Computed values

| formula | symmetry | system | theory | remark | result |
|---|---|---|---|---|---|
| Sc2IrO6 | P42/mnm | - | DFT-r2SCAN | - | calculated bandgap energy 0.00 eV |
| YScN2 | I41/amd | - | PET-OMAD-S+D3(BJ) (machine-learned potential) | - | lowest ω_opt(Γ) (< 0 if imaginary) 144.8 1/cm |
| Cs2V5O13 | I4mm | neutral O monovacancy (v_O) (site 3 of 4), 40-atom host supercell | r²SCAN+rVV10 | - | net spin magnetization integrated over the cell 4 μ_B; largest on-site spin moment 1.290 μ_B |
| HfZrSn2S8 | C2/m | Br substitutional on S (Br_S) (next to 1 Hf, 1 Sn and 1 Zr), sublattice concentration 1/32 | mBEEF | doubtful: it includes the strain energy of another functional's geometry | substitution energy E_sub -0.61 eV |
| Th2N2Se | P-3m1 | (11-20) surface, 6.0 Å film | DFT-HSE06 | - | electron affinity 2.18 eV |
| TiIr | Cmcm | - | r²SCAN+SOC | doubtful: it includes the strain energy of another functional's geometry | formation energy per atom -0.95 eV/atom |
| BaMgZn2Al2 | P-3m1 | neutral Zn interstitial (Zn_i), 24-atom host supercell | DFT-r2SCAN | - | maximum change in position of a host atom 0.948 angstrom |
| Pt3Pd2Ga (010) surface | C2/m | 4.2 Å thick | DFT-HSE06 | - | density of states N(E) averaged over approximately E_F ± 0.2 eV 0.607 states/eV per atom |
| SnSi3 | Pmmn | (100) surface, 12.1 Å film, hydrogen-capped | DFT-HSE06 | - | IP 4.99 eV |
| Ti3Fe2Ru4Si3 | Imm2 | - | vdW-DF2 | - | formation energy per atom -0.60 eV/atom |
| Ru4Co | - | (0001)-cut slab, approximately 11 Å thick, {111} in cubic notation, with iridium replacing the outermost ruthenium | DFT (LDA) | - | density of states N(E) averaged over approximately E_F ± 0.2 eV 1.302 states/eV per atom; spin polarisation near the Fermi level 1.53 %; largest on-site spin moment 0.424 μ_B |
| stannite-type Cu2CdSnTe4 | - | Zn substitutional on Cd (Zn_Cd), sublattice concentration 1/4 | r²SCAN+SOC | - | substitution energy E_sub 0.05 eV |
| KIrS2 | - | (11-20)-cut slab, ~11 Å thick, indexed on the ordered crystal's axes, outermost K replaced by Rb | DFT-PBEsol | - | nearest-neighbor distance averaged over all atoms 2.511 angstrom; height difference Δz between the highest and lowest atoms 10.95 angstrom; distance from a substituted site to the nearest host atom in the film 3.214 angstrom |
| SrRuAgP (100) surface | P4/nmm | 7.9 Å thick | r²SCAN+rVV10 | - | density of states N(E) averaged over approximately E_F ± 0.2 eV 0.586 states/eV per atom |
| HgZnS2 | - | (11-20)-cut slab, ~8 Å thick, indexed on the ordered crystal's axes, outermost S replaced by Te | HSEsol | - | calculated bandgap energy 2.31 eV |
| Sc2Al3Ge2 (100) surface | C2/m | 9.6 Å thick | DFT-PBEsol | - | calculated bandgap energy 0.00 eV |
| Sc4HfRu | P4/mmm | W substitutional on Sc (W_Sc) (13-fold site), sublattice concentration 1/16 | GAM | - | density of states N(E) averaged over approximately E_F ± 0.4 eV 1.120 states/eV per atom |
| AgC4N3 | Ima2 | freestanding sheet, 1L | HSE06+D3(BJ) | - | electron affinity 1.79 eV |
| TiNi2Cu | Pmmn | (100) surface, 6.3 Å film | DFT-r2SCAN | - | density of states N(E) averaged over approximately E_F ± 0.2 eV 0.404 states/eV per atom |
| CeCr2CSi2 | P4/mmm | neutral C antisite on the Si site (C_Si), 24 atoms per supercell, pure elements as reference | DFT-HSE06 | doubtful: it includes the strain energy of another functional's geometry | E_form 2.72 eV |
| CuAl2-type Fe2B | - | Au substitutional on Fe (Au_Fe), sublattice concentration 1/16 | DFT-HSE06 | doubtful: it includes the strain energy of another functional's geometry | substitution energy E_sub 1.75 eV |
| TaSSe | - | As substitutional on S (As_S) in a sheet, sublattice concentration 1/12 | DFT-PBEsol | doubtful | substitution energy E_sub 2.14 eV |
| Pt3Ni4Ge4 | P3m1 | Pd substitutional on Pt (Pd_Pt) (14-fold site), sublattice concentration 1/9 | DFT-r2SCAN | - | density of states N(E) averaged over approximately E_F ± 0.4 eV 0.436 states/eV per atom |
| Pt7Ni4 (100) surface | P-1 | 9.1 Å thick | SevenNet-0 (machine-learned potential) | - | surface energy per unit area 1.83 J m⁻² |